Calculated properties

crystal & space group & system & theory & remark & result \\
\hline
FeRh4Si2 & R-3m & (10-11) surface, 10.4 Å film & HSE06 hybrid DFT & - & magnetic moment per atom 0.7 μB/atom \\
Ag$_{8}$Al$_{3}$ & C2/m & - & r2SCAN meta-GGA & - & volume per atom 17 Å³/atom \\
CaCuBi & P4/nmm & substitutional antimony on the bismuth site, on 1 of 8 sublattice sites & r2SCAN meta-GGA & - & substitution energy -0.6 eV \\
In$_{3}$GaPAs$_{3}$ (11$\bar{2}$0) surface & P3m1 & 6.3 Å thick & DFT (PBEsol) & - & CBM depth below vacuum 4.4 eV \\
FeIr$_{2}$ & C2/m & - & MACE-MPA-0 (machine-learned potential) & not the ground state & enthalpy of formation 0.0 eV per atom \\
MgHf$_{3}$N (110) surface & Cmcm & 6.3 Å thick & DFT (PBEsol) & - & specific surface energy 2.2 J/m2 \\
Pd3S8 & R-3 & Se substituting for S (4-fold site), 1 in 24 & SevenNet-l3i5 (machine-learned potential) & - & substitution energy 0.0 eV \\
Ga$_{5}$N$_{3}$P$_{2}$ & R3m & neutral antisite phosphorus on the gallium sublattice (site 3 of 5), 30-atom supercell & DFT (PBEsol) & doubtful: the cell's symmetry or starting geometry may have kept it from a lower structure & electronic DOS in a window of about ±0.4 eV centered on the Fermi energy 0.148 states/eV per atom \\